Simulation summary

Formula	Space group	Method	Remark	Result
MgIn2Hf3Ir6	Immm	r2SCAN+SOC	doubtful: it includes the strain energy of another functional's geometry	mixing energy relative to MgHfIr2 and InHfIr2 in the Fm-3m structure 13.09 meV per atom
In4Al2PAs5	P3m1	r2SCAN meta-GGA	-	V/N 26 A^3/atom